Calculated properties

According to DFT-PBEsol, Cs<sub>2</sub>SrV<sub>4</sub>O<sub>12</sub> in P4/mmm (P = 1.5 GPa) has a theoretical direct band gap of 2.600 eV.
At the DFT-PBE level, W<sub>2</sub>Mo in Fmmm (uniaxial [100] strain of -3%) shows a DOS within ~0.2 eV of E<sub>F</sub> of 0.535 states/eV per atom, a total energy per atom referenced to zero strain of 18.96 meV atom⁻¹ and a σ (uniaxial, tension positive) of -12.66 GPa.
According to PET-OMat-S (machine-learned potential), InGaAlN<sub>3</sub> in P3m1 (biaxial ε<sub>∥</sub> = -1.5%, (11-20) plane) has a total energy per atom referenced to zero strain of 6.533 meV atom⁻¹ and an average in-plane stress (σ<sub>xx</sub> + σ<sub>yy</sub>)/2 (tensile > 0) of -6.778 GPa.
At the rigid-ion Morse (force field) level, ordered Mg<sub>0.5</sub>Zn<sub>0.5</sub>SnO<sub>3</sub> in R3 shows a shear modulus (VRH average) of 64.33 GPa, a VRH Young's modulus of 168.8 GPa, a single-crystal elastic constant C11 of 288.2 GPa, a single-crystal elastic constant C12 of 115.1 GPa, a single-crystal elastic constant C13 of 81.43 GPa and a single-crystal elastic constant C33 of 228.0 GPa.
At the PET-MAD-S 1.6 (machine-learned potential) level, Sn2WSiO8 in R3m shows a volume of 26.3 A^3/atom.
According to revTPSS, Pt<sub>4</sub>AgLiIn<sub>2</sub> in P4/mmm has a DOS within ~0.2 eV of E<sub>F</sub> of 0.264 states/eV per atom.
At the PBE+U level, GdTl9S6 in I4/m shows an E<sub>f</sub> of -0.76 eV per atom.
At the PBE+D3(BJ) level, Mo3ReS8 in Pmm2 (biaxial ε_∥ = +1%, (010) plane) shows a longest Mo–neighbour distance in the first coordination sphere of 2.444 Å and an out-of-plane strain normal to (010) of -0.458 %.